Compound & Symmetry & Theory & CdHgSeTe–CdHgSTe mixing energy (R3m endmembers as reference) [meV atom⁻¹] \\
\hline
Cd$_{3}$Hg$_{3}$S$_{2}$SeTe$_{3}$ & Cm & DFT (PBE) & -0.535 \\
Cd$_{3}$Hg$_{3}$SSe$_{2}$Te$_{3}$ & Cm & r2SCAN+D4 & -0.692 \\